| Crystal | Case | Functional | Remark | Ga 1s binding energy shift in the initial-state approximation, relative to the Ga mean in the pristine film [eV] | Initial-state gallium 1s core-electron binding energy minus that of the same atom without the defect [eV] |
|---|---|---|---|---|---|
| amorphous InGaZnO4 with a low mass density of 5.53 g cm⁻³ | Ga atom (bonded to 4 O; 2.89 Å from the defect) at an O vacancy (charge +2; the missing O was bonded to 2 Ga and 2 Zn; nearest metals Zn at 2.1 Å, Ga at 2.3 Å, Ga at 2.4 Å, Zn at 2.4 Å and Ga at 2.9 Å) | r²SCAN | not checked against measurements; a learned potential made the glass; without the cell's charged background, about 0.2 eV higher per unit of positive charge; with the core hole its sign may differ | 0.61 | 0.30 |